Computed values

According to r2SCAN+rVV10 shifted to the HSE06 gap, Cs2MgI3Br [Immm] has a direct optical absorption onset E_onset at 1 μm⁻¹ of 4.11 eV, a calculated offset of the absorption onset above the band gap of 0.17 eV, a direct optical absorption onset E_onset at 10 μm⁻¹ of 5.47 eV, a 589 nm absorption coefficient due to k-conserving transitions of 0.00 per μm and an ideal solar cell efficiency η (thickness L = 0.5 μm, direct absorption) of 0.0 %.
According to r2SCAN+rVV10, SrLa2Bi2 [P4/mbm] has a density of states at the Fermi energy including spin-orbit interaction of 0.28 per eV per atom.